DFT results

Task: estimate the r2SCAN result for AlRuVTa in F-43m.
Answer: magnetic moment 0.7 μ_B/atom

Q: What does r2SCAN give for SrPd2Si2 in I4/mmm?
A: The R(450 nm) is 36 %, the R(550 nm) is 55 %, the R(633 nm) is 67 % and the R(650 nm) is 66 %.

Task: estimate the r2SCAN+U result for Sn2CeCsBr8 in P-1.
Answer: magnitude of ms(Ce) with SOC 1.00 μ_B and net μ_spin (SOC) 0.99 μB per formula unit

Q: What does r2SCAN+U shifted to the HSE06 gap give for Hg3MoSe2F6 in P-1?
A: The principal refractive index at 589 nm (27° from a) is 2.15, the n (λ = 589 nm, E at 4° to b) is 2.33 and the refractive index at 589 nm at 46° to the c axis is 2.48.

Task: estimate the r2SCAN result for IrRhSc2 in P4/mmm.
Answer: unscreened intraband plasma energy 3.59 eV, lowest of the three principal unscreened plasma energies 3.44 eV, lowest plasmon excitation energy 11.24 eV, plasmonic FOM (−Re ε/Im ε) at 633 nm 0.75, fraction of incident sunlight absorbed by an opaque specimen 39 % and visible light transmission (VLT) through a 10 nm film 44 %

Q: What does r2SCAN+rVV10 give for InLaPo2 in Amm2?
A: The average Bader charge of La is 1.56 e, the average Bader charge of In is 0.24 e and the average Bader charge of Po is -0.90 e.

Q: What does r2SCAN shifted to the HSE06 gap give for Li2SiAs2 in Ibam?
A: The refractive index along the a axis at 589 nm is 3.30, the refractive index along the b axis at 589 nm is 2.99 and the refractive index along the c axis at 589 nm is 3.96.

Task: estimate the r2SCAN result for NiPd4Ag2 in Cmmm.
Answer: unscreened intraband plasma energy 6.15 eV, lowest of the three principal unscreened plasma energies 5.43 eV, lowest plasmon excitation energy 7.62 eV, plasmonic FOM (−Re ε/Im ε) at 633 nm 0.64, fraction of incident sunlight absorbed by an opaque specimen 29 % and visible light transmission (VLT) through a 10 nm film 26 %

Q: What does r2SCAN+rVV10 give for C5H6O3 in P21/c?
A: The energy separation ΔE to the next valence band is 0.00 eV.

Q: What does r2SCAN give for Nb2PaK3O9 in P-3m1?
A: The enthalpy of formation is -3.0 eV atom⁻¹.

Q: What does r2SCAN give for RhRb2Te3O12 in R-3m?
A: The 5p-projected electron count per Te site in the occupied bands is 1.2, the DOS-weighted average of E − E_VBM over occupied Te 5p states is -6.91 eV, the 2p-projected electron count per O site in the occupied bands is 4.9 and the DOS-weighted average of E − E_VBM over occupied O 2p states is -3.65 eV.

Q: What does r2SCAN+rVV10 give for AlCs3Te3 in P21/c?
A: The Al–Te nearest-neighbor distance is 2.60 Å and the Cs–Te nearest-neighbor distance is 3.67 Å.

Task: estimate the r2SCAN result for SnPb4F10 in R-3m.
Answer: conduction-band effective mass 0.76 mₑ

Task: estimate the r2SCAN+U result for Cr3NaO8 in C2/m.
Answer: elastic modulus c46 6.5 GPa

Q: What does r2SCAN give for SnCuFeTi in F-43m?
A: The σ_abs/V for a small spherical nanoparticle in water at λ = 400–700 nm is 11 μm²/μm³ and the σ_abs/V for a small spherical nanoparticle in water at λ = 700–1350 nm is 6.5 μm²/μm³.

Q: What does r2SCAN give for SnCuCa in Pnma?
A: The ⟨V_Bader⟩(Ca) is 14.3 Å³, the ⟨V_Bader⟩(Cu) is 20.4 Å³ and the ⟨V_Bader⟩(Sn) is 31.3 Å³.

Task: estimate the r2SCAN result for PdMg2CaBa in P4/mmm.
Answer: σ_abs/V for a small spherical nanoparticle in water at λ = 400–700 nm 27 μm²/μm³ and σ_abs/V for a small spherical nanoparticle in water at λ = 700–1350 nm 10 μm²/μm³

Q: What does r2SCAN give for α-zinc pyrovanadate in C2/c?
A: The hole effective mass at 10° from the c axis is 1.0 mₑ, the hole effective mass at 10° from the normal to the bc plane is 3.9 mₑ and the hole effective mass along the b axis is 8.3 mₑ.

Task: estimate the r2SCAN result for Ru4Ba7O15Br2 in R-3m.
Answer: density of states at the Fermi level 0.079 per eV per atom

Task: estimate the r2SCAN+U result for CoRb2F4 in I4/mmm.
Answer: linear pressure coefficient of Eg -11.8 meV/GPa, calculated hydrostatic deformation potential of the gap (dE_g/dlnV) 0.56 eV, calculated hydrostatic deformation potential of the lowest direct gap (dE/d ln V) 0.50 eV, logarithmic derivative of the magnetic moment with respect to volume 0.03 and modulus of hydrostatic compression 47.2 GPa

Task: estimate the r2SCAN result for AlRhCoTi in F-43m.
Answer: 3p-projected electron count per Al site in the occupied bands 2.5 and mean energy of the filled aluminum 3p states measured from the Fermi level -3.58 eV

Task: estimate the r2SCAN result for Au8Pt2Mg in C2/m.
Answer: average Bader charge of Mg 1.66 e, average Bader charge of Pt -0.11 e and average Bader charge of Au -0.18 e

Q: What does r2SCAN give for Cm4Si3S12 in R3c?
A: The enthalpy of formation is -1.6 eV atom⁻¹.

Task: estimate the r2SCAN result for Ac3Cu2CmO8 in P4mm.
Answer: net magnetisation 0.00 μB per formula unit

Q: What does r2SCAN give for Ga3In4ZnSr2 in P-4m2?
A: The theoretical density is 6.13 g cm⁻³.

Task: estimate the r2SCAN+SOC result for BiRb5O4F2 in Amm2.
Answer: valence-band spin splitting 0.00 meV and SOC-induced conduction-band spin splitting 0.00 meV

Task: estimate the r2SCAN result for Ni2CoLa6 in P21/c.
Answer: La–Co nearest-neighbor distance 2.60 Å and La–Ni nearest-neighbor distance 2.82 Å

Task: estimate the r2SCAN result for ScRuRhGe in F-43m.
Answer: average Bader charge of Sc 1.51 e, average Bader charge of Ru -0.73 e, average Bader charge of Rh -0.84 e and average Bader charge of Ge 0.06 e

Q: What does r2SCAN+rVV10 give for ZnEuBaTe3 in Cmcm?
A: The density of states at the Fermi level is 0.082 per eV per atom.

Task: estimate the r2SCAN result for Ce2AmO6 in P-3m1.
Answer: unscreened intraband plasma energy 1.34 eV, lowest of the three principal unscreened plasma energies 0.05 eV, lowest plasmon excitation energy 0.59 eV, transparency window width above the plasmon energy 0.40 eV, fraction of incident sunlight absorbed by an opaque specimen 77 % and visible light transmission (VLT) through a 10 nm film 77 %

Task: estimate the r2SCAN result for LaHf2Ni9 in R-3m.
Answer: La-5d N(EF) per eV per La atom 0.30, La-4f N(EF) per eV per La atom 0.059, Hf-5d N(EF) per eV per Hf atom 0.45 and Ni-3d N(EF) per eV per Ni atom 0.73

Task: estimate the r2SCAN result for PbH2F4 in Fddd.
Answer: energy separation ΔE to the next valence band 0.93 eV